Relaxed structures from a DFT study of these cases:
- an N vacancy with added H near the interface of SiO2 on the polar faces of GaN
- an N vacancy near the interface of SiO2 on the polar faces of GaN

They can include metastable forms and reference structures, such as a clean host or a free molecule. Learned potentials proposed many of the starting structures, and made any amorphous part.

A periodic cell (Ga79H7N74O73Si33, charge +1, net moment 1 μB), relaxed in r2SCAN:
266
Lattice="11.4786 0 0 -0.4415 11.4701 0 0.483 -0.349 25.1699" pbc="T T T"
N 2.309 8.853 0.43
N 8.465 7.208 0.503
N 4.598 11.117 0.599
N 9.391 4.183 0.687
N 6.253 4.886 0.735
N 3.23 5.737 0.706
N 0.128 6.489 0.694
N 5.415 8.017 0.677
N 1.898 0.464 0.843
N 1.027 3.467 0.829
N 10.718 9.57 0.814
N 7.728 10.362 0.838
N 10.326 1.184 0.888
N 7.195 1.925 0.879
N 4.116 2.725 0.96
Ga 8.02 5.435 1.236
Ga 1.89 7.068 1.246
Ga 10.264 7.741 1.225
Ga 4.077 9.353 1.206
Ga 3.725 0.886 1.342
Ga 11.142 4.743 1.318
Ga 7.2 8.557 1.306
Ga 1.036 10.094 1.307
Ga 6.761 0.114 1.375
Ga 8.98 2.42 1.394
Ga 2.774 4.002 1.424
Ga 5.003 6.21 1.355
Ga 0.572 1.706 1.483
Ga 5.885 3.189 1.507
Ga 9.461 10.89 1.482
N 8.07 5.496 3.237
N 1.911 7.053 3.239
N 10.263 7.784 3.222
N 4.097 9.323 3.218
N 6.754 0.121 3.342
N 3.684 0.897 3.334
N 11.178 4.73 3.281
N 4.993 6.262 3.305
N 7.19 8.544 3.267
N 1.026 10.075 3.279
N 0.588 1.68 3.409
N 8.951 2.416 3.352
N 5.874 3.193 3.428
N 2.782 3.983 3.363
N 9.422 10.842 3.412
Ga 9.406 4.219 3.858
Ga 6.319 4.999 3.943
Ga 3.224 5.777 3.94
Ga 0.131 6.532 3.869
Ga 8.518 7.275 3.883
Ga 5.417 8.055 3.912
Ga 2.354 8.822 3.921
Ga 10.748 9.543 3.939
Ga 1.917 0.381 3.958
Ga 10.296 1.165 4.001
Ga 7.191 1.9 3.989
Ga 4.093 2.684 3.999
Ga 1.017 3.473 3.972
Ga 7.639 10.318 3.964
Ga 4.547 11.083 3.955
N 9.445 4.184 5.799
N 1.897 0.388 5.922
N 7.17 1.916 5.938
N 1.026 3.455 5.912
N 6.325 5.006 5.913
N 3.243 5.768 5.899
N 0.138 6.539 5.853
N 8.516 7.29 5.86
N 5.43 8.05 5.897
N 2.355 8.835 5.893
N 10.747 9.556 5.905
N 7.636 10.32 5.933
N 4.548 11.094 5.929
N 10.295 1.149 5.959
N 4.096 2.703 5.963
Ga 8.118 5.489 6.396
Ga 8.943 2.419 6.482
Ga 11.199 4.743 6.457
Ga 1.916 7.047 6.498
Ga 10.272 7.791 6.528
Ga 9.416 10.818 6.55
Ga 6.754 0.129 6.571
Ga 3.655 0.899 6.555
Ga 0.595 1.675 6.561
Ga 5.872 3.227 6.564
Ga 2.764 3.998 6.556
Ga 5.002 6.273 6.569
Ga 7.191 8.54 6.559
Ga 4.115 9.315 6.57
Ga 1.016 10.086 6.57
N 8.889 2.564 8.446
N 11.075 4.755 8.429
N 1.915 7.054 8.434
N 6.764 0.156 8.539
N 3.632 0.914 8.514
N 0.577 1.689 8.528
N 5.845 3.269 8.529
N 2.681 4.022 8.506
Ga 9.121 4.527 8.464
N 5.003 6.268 8.549
N 10.22 7.796 8.498
N 7.197 8.525 8.54
N 9.417 10.854 8.508
N 4.125 9.32 8.553
N 0.998 10.099 8.555
Ga 10.232 1.244 9.033
Ga 0.139 6.533 9.005
Ga 4.023 2.741 9.078
Ga 2.324 8.808 9.143
Ga 4.537 11.142 9.135
Ga 1.886 0.411 9.228
Ga 7.162 1.977 9.158
Ga 0.912 3.486 9.182
Ga 3.194 5.778 9.183
Ga 5.447 8.031 9.225
Ga 10.725 9.565 9.215
Ga 7.668 10.346 9.177
Ga 8.493 7.292 9.279
Ga 6.202 4.99 9.375
H 9.454 3.902 10.352
N 10.189 1.203 10.919
N 0.202 6.52 10.873
N 3.976 2.759 10.962
N 7.106 1.95 11.112
N 3.213 5.772 11.107
N 2.355 8.806 11.091
N 7.723 10.355 11.124
N 4.513 11.152 11.122
N 0.882 3.442 11.211
N 8.503 7.264 11.233
N 5.465 8.049 11.246
N 1.901 0.416 11.291
N 9.36 4.157 11.332
N 10.774 9.489 11.253
N 6.177 4.943 11.356
Ga 4.106 9.343 11.499
Ga 6.773 0.14 11.722
Ga 0.409 1.582 11.711
Ga 11.146 4.865 11.691
Ga 10.351 7.602 11.716
Ga 9.518 10.904 11.697
Ga 3.722 1.046 11.755
Ga 8.865 2.333 11.813
Ga 5.692 3.094 11.792
Ga 2.709 4.002 11.797
Ga 7.973 5.465 11.838
Ga 1.883 7.012 11.789
Ga 7.242 8.622 11.922
Ga 1.078 10.041 11.927
Ga 4.872 6.284 12.016
O 10.64 6.076 13.101
O 10.918 0.312 13.202
O 4.865 2.024 13.229
H 2.712 3.943 13.322
H 1.671 6.942 13.296
O 6.221 11.276 13.461
O 8.854 1.909 13.551
O 8.187 5.331 13.613
O 7.392 8.902 13.712
O 1.458 9.771 13.665
O 4.777 6.397 13.828
Si 9.808 0.868 14.327
Si 9.618 5.58 14.29
Si 7.066 10.32 14.443
Si 4.953 2.419 14.837
O 8.505 11.047 14.811
O 6.049 3.637 14.876
O 10.156 4.209 14.931
O 3.12 8.077 14.942
Si 2.367 9.509 14.96
O 3.542 10.644 14.952
Si 3.902 6.679 15.163
O 3.502 2.908 15.343
O 2.8 5.478 15.341
O 9.649 6.803 15.341
O 10.591 1.646 15.504
O 0.978 3.483 15.699
O 6.077 10.214 15.732
O 5.438 1.191 15.752
Si 10.891 3.185 15.949
Si 2.485 4.012 15.956
Si 4.722 11.073 15.99
O 7.36 5.848 16.052
Si 6.764 4.32 16.174
O 1.514 9.617 16.311
Si 8.513 6.941 16.476
O 4.761 6.792 16.569
O 7.892 3.299 16.708
O 8.179 8.52 16.664
O 10.482 9.888 16.859
O 5.602 4.443 17.302
O 10.333 3.361 17.474
O 2.622 4.093 17.538
Si 0.473 9.612 17.521
Si 9.006 9.657 17.496
O 4.2 10.809 17.493
O 8.08 10.971 17.685
Si 5.251 5.929 17.88
O 9.101 6.474 17.905
Si 8.803 3.203 18.057
O 0.514 8.175 18.291
O 0.882 10.805 18.555
O 6.583 6.421 18.709
O 8.564 1.815 18.827
Si 2.726 4.861 18.94
O 4.047 5.806 18.942
Si 4.851 -0.167 19.024
Si 7.986 0.317 18.997
O 9.368 9.204 19.017
O 6.394 0.289 19.141
O 8.336 4.355 19.105
Si 8.115 5.964 19.09
O 1.436 5.804 19.191
O 3.96 1.167 19.279
Si 0.977 7.306 19.583
O 2.866 3.66 19.99
O 4.008 10.056 20.003
Si 1.172 -0.139 20.089
O 2.259 8.043 20.235
O 1.626 1.398 20.32
Si 3.104 2.1 20.304
O 8.121 11.077 20.343
Si 9.41 10.108 20.371
O 8.58 6.612 20.486
O 10.671 11.106 20.514
O 11.218 7.147 20.64
Si 2.859 9.374 20.935
O 1.662 10.453 21.071
Si 9.762 7.367 21.298
O 9.454 8.949 21.484
O 3.96 2.191 21.671
O 5.363 0.036 22.315
O 3.255 8.93 22.457
Si 4.844 1.471 22.794
O 9.68 6.755 22.826
O 5.738 8.955 23.395
O 4.931 4.465 23.493
O 11.077 4.578 23.528
O 2.336 5.034 23.549
O 1.132 7.645 23.492
O 6.059 2.231 23.567
O 9.786 2.216 23.611
O 8.376 4.411 23.625
O 6.982 6.554 23.646
O 1.138 1.186 23.72
O 7.796 -0.249 23.797
O 4.282 6.906 23.791
O 8.316 8.63 23.835
Si 2.3 8.697 23.764
O 9.922 10.639 23.813
Ga 5.609 10.695 23.759
O 3.719 1.019 23.947
Ga 6.614 3.998 23.946
Ga 0.771 5.897 23.896
Si 8.536 7.045 23.931
O 1.647 10.193 23.873
Si 9.804 3.758 24.027
Ga 10.873 0.88 24.076
Si 3.786 5.376 24.074
Si 5.743 7.554 24.072
Si 2.326 0.272 24.248
Si 8.454 10.166 24.233
H 7.634 1.539 25.022
H 1.53 3.057 24.975
H 11.148 9.349 24.967
H 4.678 2.396 25.114

A periodic cell (Ga79H7N74O73Si33, charge +1, net moment 1 μB), relaxed in r2SCAN:
266
Lattice="11.4786 0 0 -0.4415 11.4701 0 0.483 -0.349 25.1699" pbc="T T T"
N 2.3 8.827 0.428
N 8.458 7.177 0.502
N 4.589 11.086 0.584
N 9.381 4.161 0.69
N 6.246 4.86 0.74
N 3.222 5.717 0.707
N 0.117 6.463 0.702
N 5.41 7.989 0.675
N 1.881 0.437 0.834
N 1.008 3.446 0.829
N 10.705 9.534 0.818
N 7.721 10.327 0.836
N 10.315 1.16 0.887
N 7.19 1.901 0.883
N 4.104 2.701 0.957
Ga 8.012 5.409 1.247
Ga 10.248 7.708 1.242
Ga 4.069 9.323 1.2
Ga 3.712 0.856 1.317
Ga 11.126 4.72 1.335
Ga 1.877 7.042 1.25
Ga 7.197 8.521 1.311
Ga 1.023 10.065 1.301
Ga 6.752 0.083 1.355
Ga 8.976 2.401 1.399
Ga 2.757 3.98 1.414
Ga 4.996 6.183 1.359
Ga 0.561 1.682 1.479
Ga 5.875 3.163 1.508
Ga 9.454 10.863 1.478
N 8.056 5.464 3.249
N 1.894 7.021 3.244
N 10.241 7.745 3.244
N 4.086 9.287 3.212
N 6.745 0.082 3.32
N 3.668 0.856 3.306
N 11.151 4.703 3.3
N 4.986 6.23 3.311
N 7.188 8.502 3.276
N 1.01 10.039 3.271
N 0.58 1.655 3.405
N 8.952 2.401 3.356
N 5.861 3.161 3.432
N 2.759 3.961 3.351
N 9.415 10.815 3.407
Ga 1.902 0.346 3.942
Ga 9.383 4.201 3.906
Ga 3.214 5.749 3.938
Ga 0.117 6.5 3.893
Ga 8.5 7.226 3.926
Ga 5.409 8.026 3.913
Ga 2.341 8.79 3.917
Ga 10.734 9.508 3.939
Ga 4.536 11.053 3.934
Ga 10.288 1.139 4
Ga 7.195 1.857 3.959
Ga 4.059 2.645 3.954
Ga 0.996 3.45 3.976
Ga 6.313 4.968 3.956
Ga 7.632 10.285 3.951
N 1.876 0.344 5.903
N 7.184 1.86 5.896
N 4.041 2.651 5.905
N 0.998 3.438 5.914
N 9.402 4.18 5.861
N 6.309 4.949 5.94
N 3.24 5.742 5.898
N 0.122 6.502 5.88
N 8.487 7.217 5.925
N 5.423 8.023 5.899
N 2.34 8.802 5.887
N 10.729 9.513 5.904
N 7.633 10.287 5.915
N 4.537 11.064 5.907
N 10.286 1.126 5.954
Ga 5.835 3.126 6.423
Ga 6.748 0.088 6.545
Ga 3.629 0.855 6.53
Ga 0.59 1.648 6.545
Ga 8.937 2.405 6.497
Ga 2.747 3.973 6.535
Ga 11.157 4.709 6.506
Ga 8.09 5.412 6.535
Ga 1.908 7.014 6.504
Ga 10.251 7.753 6.548
Ga 9.408 10.79 6.535
Ga 4.999 6.245 6.572
Ga 7.183 8.52 6.566
Ga 4.099 9.29 6.552
Ga 0.998 10.048 6.564
N 8.902 2.446 8.432
N 5.76 3.028 8.372
N 1.931 7.028 8.44
N 6.745 0.132 8.511
N 3.601 0.87 8.489
N 0.598 1.665 8.507
N 2.702 4.012 8.485
N 11.115 4.72 8.457
N 10.199 7.764 8.52
N 7.176 8.6 8.538
N 4.093 9.331 8.533
N 0.985 10.066 8.549
N 9.426 10.809 8.493
H 5.873 4.014 8.581
N 5.022 6.283 8.555
Ga 10.269 1.172 9.004
Ga 0.148 6.52 9.007
Ga 7.172 1.919 9.121
Ga 3.965 2.679 9.054
Ga 9.331 4.229 9.054
Ga 2.315 8.788 9.148
Ga 4.523 11.139 9.124
Ga 1.876 0.374 9.226
Ga 0.954 3.455 9.179
Ga 3.232 5.757 9.195
Ga 5.423 8.109 9.21
Ga 10.724 9.536 9.222
Ga 7.667 10.374 9.175
Ga 8.463 7.368 9.326
Ga 6.587 5.647 9.522
N 10.222 1.213 10.878
N 3.985 2.788 10.93
N 0.224 6.551 10.872
N 9.326 4.264 11.006
N 7.119 1.993 11.057
N 3.233 5.782 11.118
N 2.369 8.82 11.095
N 7.733 10.402 11.124
N 4.529 11.181 11.108
N 0.885 3.449 11.195
N 5.477 8.087 11.246
N 1.926 0.434 11.281
N 8.537 7.331 11.302
N 10.793 9.52 11.261
N 6.24 5.024 11.354
Ga 4.113 9.378 11.511
Ga 8.917 2.456 11.639
Ga 11.097 4.866 11.582
Ga 6.79 0.198 11.706
Ga 3.747 1.081 11.748
Ga 0.422 1.592 11.714
Ga 5.716 3.162 11.706
Ga 10.388 7.634 11.734
Ga 9.534 10.942 11.687
Ga 2.705 4.014 11.797
Ga 1.895 7.021 11.795
Ga 8.061 5.49 11.881
Ga 7.256 8.675 11.94
Ga 1.1 10.067 11.929
Ga 4.884 6.315 12.028
O 10.654 6.03 13.066
O 10.976 0.387 13.174
O 4.902 2.096 13.19
H 2.707 3.927 13.319
H 1.683 6.966 13.303
O 6.642 -0.114 13.446
O 8.978 2.073 13.411
O 8.249 5.238 13.635
O 7.387 8.985 13.722
O 1.481 9.799 13.668
O 4.798 6.413 13.837
Si 9.837 0.993 14.247
Si 9.668 5.584 14.299
Si 7.072 10.419 14.422
O 8.506 11.183 14.716
Si 4.989 2.471 14.804
O 6.093 3.676 14.866
O 3.149 8.108 14.935
O 3.567 10.674 14.95
O 10.228 4.291 15.042
Si 2.393 9.538 14.961
Si 3.915 6.704 15.168
O 3.54 2.959 15.314
O 2.803 5.512 15.344
O 9.648 6.871 15.277
O 10.593 1.706 15.477
O 5.447 1.241 15.731
O 6.116 10.302 15.733
O 1.028 3.471 15.755
Si 10.937 3.207 15.998
Si 2.526 4.04 15.965
O 7.382 5.891 16.027
Si 4.74 11.127 15.986
Si 6.806 4.356 16.163
O 1.544 9.637 16.315
Si 8.538 6.982 16.444
O 4.772 6.813 16.574
O 7.942 3.343 16.701
O 8.203 8.557 16.663
O 10.509 9.906 16.86
O 5.648 4.473 17.297
O 10.375 3.335 17.525
O 2.707 4.121 17.543
Si 0.5 9.625 17.522
Si 9.036 9.681 17.503
O 4.216 10.852 17.486
O 8.121 11.002 17.689
Si 5.286 5.954 17.879
O 9.137 6.492 17.865
Si 8.828 3.221 18.067
O 0.536 8.185 18.287
O 0.907 10.813 18.563
O 6.624 6.461 18.687
O 8.551 1.842 18.841
Si 2.776 4.883 18.949
Si 4.87 -0.152 19.026
Si 8.008 0.332 19.004
O 4.099 5.827 18.963
O 9.395 9.221 19.021
O 6.417 0.281 19.148
O 8.368 4.388 19.101
Si 8.154 5.996 19.063
O 1.479 5.822 19.184
O 3.989 1.185 19.293
Si 1.001 7.317 19.58
O 2.899 3.679 19.999
O 4.022 10.064 19.997
Si 1.195 -0.12 20.093
O 2.272 8.066 20.236
O 1.642 1.421 20.309
Si 3.122 2.116 20.31
O 8.149 11.092 20.348
Si 9.437 10.121 20.379
O 8.61 6.646 20.459
O 10.697 11.121 20.523
O 11.243 7.149 20.637
Si 2.876 9.391 20.94
O 1.692 10.484 21.081
Si 9.787 7.376 21.296
O 9.489 8.96 21.49
O 3.959 2.191 21.689
O 5.364 0.024 22.309
O 3.259 8.932 22.463
Si 4.838 1.452 22.802
O 9.683 6.74 22.815
O 5.742 8.926 23.385
O 4.928 4.448 23.496
O 11.07 4.555 23.53
O 1.139 7.612 23.483
O 6.05 2.21 23.585
O 9.774 2.195 23.614
O 8.372 4.396 23.627
O 2.33 5.005 23.555
O 6.978 6.526 23.642
O 1.125 1.161 23.712
Ga 5.602 10.665 23.748
O 7.79 -0.279 23.801
O 4.275 6.887 23.787
O 8.316 8.599 23.828
Si 2.296 8.674 23.761
O 9.915 10.615 23.817
O 3.708 0.981 23.944
Ga 0.766 5.87 23.902
Si 8.535 7.013 23.924
O 1.623 10.161 23.873
Si 9.797 3.737 24.031
Ga 6.61 3.981 23.95
Ga 10.86 0.858 24.076
Si 3.78 5.356 24.075
Si 5.74 7.527 24.068
Si 2.309 0.242 24.24
Si 8.448 10.134 24.231
H 7.632 1.523 25.026
H 1.501 3.042 24.974
H 11.134 9.304 24.97
H 4.677 2.382 25.111

A periodic cell (Ga79H7N74O73Si33, charge +1, net moment 1 μB), relaxed in r2SCAN:
266
Lattice="11.4786 0 0 -0.4415 11.4701 0 0.483 -0.349 25.1699" pbc="T T T"
N 2.295 8.849 0.43
N 8.45 7.194 0.511
N 4.588 11.112 0.597
N 9.372 4.179 0.704
N 6.234 4.878 0.741
N 3.205 5.734 0.699
N 0.106 6.481 0.711
N 5.405 8.015 0.674
N 1.88 0.459 0.841
N 0.998 3.467 0.844
N 10.7 9.558 0.832
N 10.305 1.185 0.907
N 7.197 1.915 0.886
N 4.09 2.716 0.946
N 7.715 10.346 0.851
Ga 1.868 7.065 1.248
Ga 4.065 9.347 1.204
Ga 3.709 0.876 1.335
Ga 8.002 5.427 1.251
Ga 4.976 6.209 1.337
Ga 10.241 7.73 1.251
Ga 7.193 8.539 1.322
Ga 1.021 10.088 1.306
Ga 6.751 0.105 1.377
Ga 8.971 2.428 1.433
Ga 2.754 3.997 1.419
Ga 11.114 4.74 1.352
Ga 0.556 1.7 1.489
Ga 5.864 3.164 1.481
Ga 9.447 10.887 1.492
N 1.886 7.05 3.241
N 4.087 9.316 3.215
N 6.75 0.113 3.345
N 3.67 0.882 3.323
N 11.14 4.724 3.32
N 8.032 5.483 3.261
N 4.955 6.266 3.28
N 10.235 7.769 3.254
N 7.188 8.52 3.291
N 1.015 10.067 3.275
N 0.577 1.672 3.415
N 8.946 2.44 3.395
N 5.851 3.162 3.4
N 2.763 3.975 3.357
N 9.41 10.844 3.421
Ga 6.258 4.976 3.865
Ga 3.195 5.771 3.931
Ga 0.115 6.524 3.892
Ga 8.497 7.235 3.945
Ga 5.404 8.046 3.909
Ga 2.344 8.817 3.92
Ga 10.738 9.541 3.932
Ga 1.907 0.371 3.955
Ga 10.284 1.169 4.018
Ga 7.184 1.895 3.995
Ga 4.072 2.667 3.986
Ga 1 3.466 3.974
Ga 9.365 4.247 3.954
Ga 7.631 10.306 3.967
Ga 4.539 11.077 3.951
N 6.121 4.959 5.833
N 1.902 0.379 5.916
N 7.182 1.917 5.942
N 4.084 2.682 5.946
N 1.037 3.436 5.911
N 9.423 4.239 5.909
N 3.207 5.761 5.886
N 0.132 6.527 5.879
N 8.53 7.258 5.936
N 5.428 8.044 5.894
N 2.356 8.831 5.891
N 10.761 9.581 5.895
N 7.638 10.307 5.932
N 4.551 11.091 5.922
N 10.289 1.164 5.973
H 7.066 5.288 5.989
Ga 8.946 2.453 6.528
Ga 11.243 4.708 6.512
Ga 1.909 7.048 6.504
Ga 10.319 7.843 6.535
Ga 9.413 10.824 6.545
Ga 6.76 0.122 6.566
Ga 3.654 0.887 6.556
Ga 0.603 1.66 6.564
Ga 5.85 3.175 6.569
Ga 2.773 3.985 6.556
Ga 4.926 6.302 6.58
Ga 7.188 8.531 6.574
Ga 4.117 9.317 6.571
Ga 1.031 10.089 6.577
Ga 8.684 5.645 7.02
N 1.931 7.053 8.434
N 6.769 0.146 8.528
N 3.65 0.906 8.511
N 0.612 1.665 8.524
N 8.918 2.472 8.46
N 5.862 3.262 8.512
N 2.734 4.007 8.5
N 11.203 4.707 8.47
N 4.969 6.279 8.537
N 10.254 7.8 8.503
N 7.188 8.542 8.541
N 4.131 9.318 8.548
N 9.433 10.812 8.498
N 1.016 10.091 8.558
Ga 10.277 1.173 9.019
Ga 0.171 6.529 9.011
Ga 7.16 1.962 9.148
Ga 4.061 2.729 9.084
Ga 9.44 4.202 9.11
Ga 4.546 11.133 9.135
Ga 1.914 0.396 9.241
Ga 1.011 3.438 9.211
Ga 3.197 5.771 9.196
Ga 5.445 8.025 9.229
Ga 2.34 8.801 9.153
Ga 10.751 9.557 9.232
Ga 7.674 10.35 9.175
Ga 6.226 5.018 9.341
Ga 8.495 7.32 9.252
N 10.221 1.192 10.892
N 0.218 6.53 10.871
N 3.978 2.757 10.964
N 9.336 4.235 11.023
N 7.112 1.963 11.091
N 3.211 5.769 11.117
N 2.368 8.803 11.101
N 7.734 10.365 11.118
N 4.528 11.154 11.115
N 0.888 3.429 11.226
N 8.504 7.266 11.193
N 5.472 8.049 11.245
N 1.919 0.409 11.292
N 6.164 4.943 11.345
N 10.781 9.491 11.264
Ga 4.12 9.348 11.507
Ga 11.102 4.853 11.608
Ga 6.792 0.162 11.707
Ga 0.42 1.569 11.732
Ga 8.909 2.425 11.657
Ga 10.353 7.596 11.702
Ga 9.527 10.915 11.693
Ga 3.737 1.045 11.761
Ga 5.699 3.105 11.787
Ga 2.713 3.999 11.816
Ga 7.982 5.447 11.777
Ga 1.885 7.007 11.803
Ga 7.25 8.627 11.905
Ga 1.092 10.039 11.934
Ga 4.881 6.277 12.015
O 10.616 6.044 13.054
O 10.965 0.355 13.184
O 4.863 2.023 13.228
H 2.732 3.941 13.338
H 1.66 6.945 13.309
O 6.64 -0.169 13.443
O 8.951 2.026 13.423
O 8.186 5.274 13.555
O 7.417 8.941 13.69
O 1.464 9.782 13.675
O 4.784 6.415 13.826
Si 9.822 0.955 14.257
Si 9.595 5.577 14.254
Si 7.075 10.363 14.411
O 8.5 11.139 14.727
Si 4.95 2.42 14.835
O 6.047 3.636 14.872
O 3.118 8.08 14.948
O 10.147 4.259 14.973
Si 2.374 9.514 14.966
O 3.557 10.641 14.956
Si 3.908 6.687 15.161
O 3.5 2.906 15.347
O 2.812 5.481 15.339
O 9.603 6.84 15.263
O 10.574 1.692 15.476
O 0.979 3.502 15.699
O 6.108 10.242 15.716
O 5.438 1.197 15.757
Si 10.891 3.214 15.954
Si 2.489 4.02 15.955
O 7.357 5.849 16.018
Si 4.739 11.077 15.988
Si 6.766 4.321 16.164
O 1.52 9.626 16.317
Si 8.505 6.951 16.438
O 4.767 6.802 16.567
O 7.897 3.305 16.702
O 8.176 8.528 16.66
O 10.482 9.882 16.859
O 5.608 4.451 17.296
O 10.341 3.359 17.485
O 2.626 4.104 17.538
Si 0.474 9.612 17.522
Si 9.007 9.655 17.499
O 4.225 10.799 17.492
O 8.087 10.974 17.684
Si 5.259 5.937 17.873
O 9.107 6.466 17.859
Si 8.807 3.207 18.053
O 0.518 8.175 18.293
O 0.879 10.805 18.558
O 6.597 6.434 18.689
O 8.562 1.821 18.826
Si 2.737 4.867 18.94
O 4.059 5.813 18.941
Si 4.859 -0.17 19.023
Si 7.99 0.321 18.996
O 9.368 9.203 19.02
O 6.399 0.292 19.147
O 8.342 4.364 19.097
Si 8.13 5.973 19.062
O 1.447 5.809 19.201
O 3.959 1.161 19.271
Si 0.983 7.31 19.588
O 2.881 3.662 19.985
O 4.013 10.057 20.008
Si 1.173 -0.133 20.089
O 2.26 8.054 20.239
O 1.625 1.406 20.311
Si 3.107 2.099 20.295
O 8.127 11.082 20.342
Si 9.412 10.109 20.374
O 8.595 6.625 20.456
O 10.675 11.105 20.52
O 11.225 7.153 20.647
Si 2.861 9.382 20.94
O 1.67 10.469 21.074
Si 9.764 7.37 21.295
O 9.454 8.951 21.489
O 3.96 2.184 21.664
O 5.363 0.031 22.315
O 3.242 8.935 22.467
Si 4.834 1.463 22.792
O 9.665 6.745 22.819
O 5.735 8.95 23.386
O 4.912 4.459 23.495
O 11.06 4.57 23.544
O 2.317 5.035 23.542
O 1.115 7.638 23.502
O 6.044 2.226 23.573
O 9.762 2.211 23.625
O 8.362 4.412 23.638
O 6.97 6.546 23.646
O 1.114 1.186 23.731
O 7.791 -0.26 23.809
O 4.274 6.902 23.789
O 8.313 8.617 23.842
Si 2.28 8.695 23.767
O 9.915 10.632 23.837
Ga 5.604 10.688 23.76
O 3.699 1.004 23.934
Ga 6.598 3.995 23.946
Ga 0.752 5.89 23.909
Si 8.527 7.03 23.932
O 1.617 10.186 23.876
Si 9.786 3.753 24.043
Ga 10.849 0.879 24.094
Si 3.767 5.375 24.068
Si 5.735 7.551 24.068
Si 2.304 0.267 24.245
Si 8.445 10.151 24.245
H 7.666 1.524 25.029
H 1.488 3.064 24.99
H 11.125 9.329 24.984
H 4.641 2.388 25.099
